According to HSE06, Cu4CdSi2S7 in C2 has a mean Cd-site bond distance (CN = 4) of 2.535 Å.